Compound & System & Method & Remark & Result \\
\hline
gaseous WCp(CO)⁻ & singlet, anion of: carbonyl(cyclopentadienyl)tungsten & ωB97M-V//ωB97X-D3(BJ) & a ground state's spin is unsure; spin-contaminated; the ion may have a lower form & singlet–triplet electronic energy gap (E$_T$ − E$_S$) 0.08 eV; relative electronic energy of the quintet (singlet = 0) -0.07 eV \\
gaseous TaOCl2⁻ & singlet, anion of: dichlorooxotantalum & B2GP-PLYP-D3(BJ)//ωB97X-D3(BJ) & - & singlet–triplet electronic energy gap (E$_T$ − E$_S$) 0.39 eV \\
gaseous PtBr3⁻ & singlet, anion of: platinum tribromide & B2GP-PLYP-D3(BJ)//ωB97X-D3(BJ) & - & singlet–triplet electronic energy gap (E$_T$ − E$_S$) 0.46 eV \\
gaseous Ru(CO)2(PF3) & name: dicarbonyl(trifluorophosphine)ruthenium & r²SCAN-D4//ωB97X-D3(BJ) & - & singlet–triplet electronic energy gap (E$_T$ − E$_S$) 0.25 eV \\
gaseous Ir(dmae) & name: (2-dimethylaminoethoxo)iridium & B2GP-PLYP-D3(BJ)//ωB97X-D3(BJ) & - & singlet–triplet electronic energy gap (E$_T$ − E$_S$) 0.40 eV \\
gaseous Hf(OEt)⁺ & singlet, cation of: ethoxohafnium & PBE0-D3(BJ)//ωB97X-D3(BJ) & - & singlet–triplet electronic energy gap (E$_T$ − E$_S$) 0.34 eV \\
gaseous IrF3Cl⁺ & singlet, cation of: chlorotrifluoroiridium & r²SCAN-D4//ωB97X-D3(BJ) & a ground state's spin is unsure & singlet–triplet electronic energy gap (E$_T$ − E$_S$) -0.15 eV; relative electronic energy of the quintet (singlet = 0) -0.14 eV \\
gaseous NBr2⁺ & singlet, cation of: nitrogen dibromide & PBE0-D3(BJ)//ωB97X-D3(BJ) & - & singlet–triplet electronic energy gap (E$_T$ − E$_S$) 0.19 eV \\
gaseous ReS3⁺ & singlet, cation of: rhenium trisulfide & PBE0-D3(BJ)//ωB97X-D3(BJ) & - & singlet–triplet electronic energy gap (E$_T$ − E$_S$) 0.13 eV \\
gaseous RhI4⁻ & singlet, anion of: rhodium tetraiodide & ωB97M-V//ωB97X-D3(BJ) & a ground state's spin is unsure & singlet–triplet electronic energy gap (E$_T$ − E$_S$) 0.07 eV \\
gaseous Ta(NtBu)Br & name: bromo(tert-butylimido)tantalum & PBE0-D3(BJ)//ωB97X-D3(BJ) & a ground state's spin is unsure & singlet–triplet electronic energy gap (E$_T$ − E$_S$) 0.01 eV \\
gaseous Cu(OAc)2⁺ & singlet, cation of: bis(acetato)copper & ωB97M-V//ωB97X-D3(BJ) & - & singlet–triplet electronic energy gap (E$_T$ − E$_S$) 0.67 eV \\
gaseous NbO(OMe)2⁻ & singlet, anion of: dimethoxooxoniobium & PBE0-D3(BJ)//ωB97X-D3(BJ) & - & singlet–triplet electronic energy gap (E$_T$ − E$_S$) 0.29 eV \\
gaseous HfMeF & name: fluoro(methyl)hafnium & PBE0-D3(BJ)//ωB97X-D3(BJ) & the spin-orbit correction may lower a closed shell slightly too much & singlet–triplet electronic energy gap (E$_T$ − E$_S$) 0.30 eV \\
gaseous LaBr & name: lanthanum monobromide & r²SCAN-D4//ωB97X-D3(BJ) & a ground state's spin is unsure & singlet–triplet electronic energy gap (E$_T$ − E$_S$) -0.03 eV \\
gaseous Mo(NtBu)2Br⁻ & singlet, anion of: bromobis(tert-butylimido)molybdenum & ωB97M-V//ωB97X-D3(BJ) & - & singlet–triplet electronic energy gap (E$_T$ − E$_S$) 0.18 eV \\
gaseous Sb(SiH3)2⁺ & singlet, cation of: bis(silyl)antimony & PBE0-D3(BJ)//ωB97X-D3(BJ) & - & singlet–triplet electronic energy gap (E$_T$ − E$_S$) 0.17 eV \\
gaseous Ru(CO)(PMe3) & name: carbonyl(trimethylphosphine)ruthenium & B2GP-PLYP-D3(BJ)//ωB97X-D3(BJ) & a ground state's spin is unsure & singlet–triplet electronic energy gap (E$_T$ − E$_S$) 0.51 eV \\
gaseous WSF2 & name: difluorosulfidotungsten & PBE0-D3(BJ)//ωB97X-D3(BJ) & - & singlet–triplet electronic energy gap (E$_T$ − E$_S$) 0.12 eV \\
gaseous ReO2Me & name: methyldioxorhenium & B2GP-PLYP-D3(BJ)//ωB97X-D3(BJ) & - & singlet–triplet electronic energy gap (E$_T$ − E$_S$) 0.26 eV \\
gaseous IrHF3⁺ & singlet, cation of: trifluorohydridoiridium & PBE0-D3(BJ)//ωB97X-D3(BJ) & - & singlet–triplet electronic energy gap (E$_T$ − E$_S$) 0.38 eV \\
gaseous Ir(N2)⁻ & singlet, anion of: (dinitrogen)iridium & PBE0-D3(BJ)//ωB97X-D3(BJ) & a ground state's spin is unsure & singlet–triplet electronic energy gap (E$_T$ − E$_S$) 0.25 eV \\
gaseous Ru(allyl)(CO)⁺ & singlet, cation of: (allyl)(carbonyl)ruthenium & ωB97M-V//ωB97X-D3(BJ) & - & singlet–triplet electronic energy gap (E$_T$ − E$_S$) 0.23 eV \\
gaseous Ru(C2H4)(CO)2 & name: dicarbonyl(ethylene)ruthenium & B2GP-PLYP-D3(BJ)//ωB97X-D3(BJ) & - & singlet–triplet electronic energy gap (E$_T$ − E$_S$) 0.71 eV \\
gaseous HfCp(NH2) & name: amido(cyclopentadienyl)hafnium & ωB97M-V//ωB97X-D3(BJ) & spin-contaminated & singlet–triplet electronic energy gap (E$_T$ − E$_S$) 0.35 eV \\
gaseous PtBr(CO)⁺ & singlet, cation of: bromo(carbonyl)platinum & PBE0-D3(BJ)//ωB97X-D3(BJ) & - & singlet–triplet electronic energy gap (E$_T$ − E$_S$) 0.38 eV \\
gaseous ZrCl2(NEtMe)⁻ & singlet, anion of: dichloro(ethylmethylamido)zirconium & ωB97M-V//ωB97X-D3(BJ) & - & singlet–triplet electronic energy gap (E$_T$ − E$_S$) 0.21 eV \\
gaseous Mo(OMe)3⁺ & singlet, cation of: trimethoxomolybdenum & r²SCAN-D4//ωB97X-D3(BJ) & a ground state's spin is unsure & singlet–triplet electronic energy gap (E$_T$ − E$_S$) -0.05 eV \\
gaseous MoCl5(SMe2)⁺ & singlet, cation of: pentachloro(dimethyl sulfide)molybdenum & r²SCAN-D4//ωB97X-D3(BJ) & a ground state's spin is unsure & singlet–triplet electronic energy gap (E$_T$ − E$_S$) 0.36 eV \\
gaseous Co(SiH3)(CO)3 & name: tricarbonyl(silyl)cobalt & B2GP-PLYP-D3(BJ)//ωB97X-D3(BJ) & - & singlet–triplet electronic energy gap (E$_T$ − E$_S$) 2.28 eV \\
gaseous Sc(NH2)2⁻ & singlet, anion of: diamidoscandium & B2GP-PLYP-D3(BJ)//ωB97X-D3(BJ) & - & singlet–triplet electronic energy gap (E$_T$ − E$_S$) 0.71 eV \\
gaseous VCl3I⁺ & singlet, cation of: trichloroiodovanadium & B2GP-PLYP-D3(BJ)//ωB97X-D3(BJ) & - & singlet–triplet electronic energy gap (E$_T$ − E$_S$) 1.84 eV \\